Simulation summary

crystal & symmetry & system & method & remark & Mo 3d core-level shift (CLS) referenced to the ideal bulk crystal [eV] \\
\hline
2H-molybdenum(IV) sulfide & P63/mmc, No. 194 & F(S)-P(S), 2H polytype, at the measured lattice, charge 0, atom: Mo with 1 F at 2.23 Å, 4 S at 2.37 to 2.40 Å and 1 P at 2.41 Å, 2.2 Å from the defect & HSE06 ΔSCF on r²SCAN geometries & such values missed their lab check, which had only other elements & -0.04 \\